Computed values

Q: What does r2SCAN+rVV10 shifted to the HSE06 gap give for Rb3CuMg2Br9 (#12)?
A: The computed blueshift of the absorption onset from the bandgap is 0.31 eV, the threshold energy for direct absorption of 10 per micrometer is 1.97 eV, the direct contribution to the absorption coefficient at 589 nm is 14 per μm and the limiting efficiency of a 0.5-micrometre-thick solar cell based on the direct absorption spectrum is 26.1 %.

Q: What does r2SCAN+rVV10 shifted to the HSE06 gap give for C12H10CuN4O4 (#14)?
A: The 589 nm refractive index along an indicatrix axis inclined at 28° to a is 1.68, the refractive index nb at 589 nm is 1.91 and the 589 nm refractive index for polarization 22° off the c-axis is 2.00.